DFT results

β-Si3N4 (0001) surface without adsorbates, Ga atom (in C2H5Ga; bonded to C, and to 3 N of the surface) of reacted GaEt3 (split into C2H5Ga (on N) and 2 × C2H5 (on Si)), surface concentration Γ = 0.67 nm⁻²
functional: r2SCAN on r2SCAN+rVV10 geometries
remark: the surface is metastable, as it has a lower form; other products may be lower
Bader atomic charge q(Ga) in the electronic ground state: 1.50 e
final-state Bader charge of Ga, including the core-hole charge: 1.75 e
adsorbate's uptake of Bader electrons in response to core ionisation (overstates the charge transfer): 0.47

OH-covered β-Ga2O3(010) (terminal hydroxyl density 5.8 nm⁻², bridging hydroxyl density 5.8 nm⁻²), surface Ga atom (bonded to 4 O, and to F of the adsorbate; 1.8 Å below the adsorbate-free surface's top heavy atom) beside intact adsorbed MoF6, surface concentration Γ = 0.73 nm⁻²
functional: r2SCAN on r2SCAN+rVV10 geometries
remark: at best metastable, as a reacted form is lower; a bond of the surface opens
Bader atomic charge q(Ga) in the electronic ground state: 1.99 e
final-state Bader charge of Ga, including the core-hole charge: 2.40 e

bare (110) face of GaAs, surface Ga atom (bonded to 3 As, and to C of the adsorbate; 0.5 Å below the adsorbate-free surface's top heavy atom) beside intact adsorbed CO, surface concentration Γ = 0.74 nm⁻²
functional: r2SCAN on r2SCAN+rVV10 geometries
Bader atomic charge q(Ga) in the electronic ground state: 0.74 e
final-state Bader charge of Ga, including the core-hole charge: 0.70 e

bare GaN(10-10), surface Ga atom (bonded to 3 N, and to N of the adsorbate; level with the adsorbate-free surface's top heavy atom; Ga-N 1.86 to 1.96 Å, Ga-adsorbate N 2.01 Å) beside intact adsorbed Sn(NMe2)4, coverage 1.01 per nm²
functional: r2SCAN on r2SCAN+rVV10 geometries
Bader atomic charge q(Ga) in the electronic ground state: 1.62 e
final-state Bader charge of Ga, including the core-hole charge: 1.93 e

zinc-blende GaSb (space group F-43m), Si on Sb's site next to a vacancy of Sb, charge +2
functional: r²SCAN
atoms-in-molecules (AIM) charge of one gallium atom 1.8 Å from the defect's center: 0.24 e
mean Bader charge on 2 Ga atoms at 3.3 Å from the defect centre: 0.29 e
mean Bader charge on 2 Sb atoms at 3.7 Å from the defect centre: -0.31 e
mean Bader charge on 2 Ga atoms at 3.9 Å from the defect centre: 0.30 e
atoms-in-molecules (AIM) charge of one gallium atom 4.4 Å from the defect's center: 0.27 e
atoms-in-molecules (AIM) charge of one antimony atom 4.8 Å from the defect's center: -0.30 e

RhSi (space group #62), vacancy-assisted gallium migration, Si sublattice, paired with V_Si, lattice parameters b < a < c
functional: r²SCAN
net atomic charge of Ga from Bader analysis, lowest-energy state: 0.56 e
local magnetic moment on Ga in the most stable configuration: 0 μ_B
relaxation volume in the lowest-energy state: -1.4 Å^3
shortest Ga-Rh distance in the lowest-energy state: 2.48 Å
shortest Ga-Si distance in the lowest-energy state: 2.62 Å